(112̄2)-oriented SrSnTeO₆ surface [No. 149], terminated by O over O, from the bulk band edges; r²SCAN; ionization energy 7.67 eV
beta-OsP4 [P-1], (111) surface, ending in P over P and Os, from the bulk band edges; r²SCAN; ionization energy 5.36 eV
Dy₂O₂(SO₄) [No. 15], (310) facet, terminated by O over 4 O, from the bulk band edges; r²SCAN (remark: 4f levels left out); ionization energy 7.37 eV
(101)-oriented BaBi₂Ta₂O₉ surface [No. 139], terminated by half a plane of O over TaO, O and O, from the bulk band edges; r²SCAN; ionization energy 6.21 eV
(100)-oriented CaSeO₄ surface [No. 64], terminated by O over CaSeO₂, from the bulk band edges; r²SCAN; ionization energy 8.20 eV
BaSrTa2O7 [Immm], (100) surface, ending in BaSrTa2O7 over BaSrTa2O7, from the bulk band edges; r²SCAN; ionization energy 5.51 eV
(110)-oriented Ag₂ScGaSe₄ surface [No. 82], terminated by Se over AgSc, from the bulk band edges; r2SCAN+rVV10; ionization energy 6.82 eV
ilmenite-type MnSnO3 [R-3], (01-12) surface, ending in O over O and Mn, from the bulk band edges; r2SCAN+U; ionization energy 5.48 eV
TiAuIn [F-43m], (110) surface, ending in TiAuIn over TiAuIn, from the bulk band edges; r²SCAN; ionization energy 4.63 eV
(101)-oriented SbAsS₃ surface [No. 62], terminated by S over S, from the bulk band edges; r2SCAN+rVV10; ionization energy 5.98 eV
(100)-oriented In₄Se₃ surface [No. 58], terminated by InSe₂ over InSe, from the bulk band edges; HSE; ionization energy 5.51 eV
(0001)-oriented Sr₅Nb₄O₁₅ surface [No. 165], terminated by Sr over 3 O, from the bulk band edges; r²SCAN; ionization energy 5.58 eV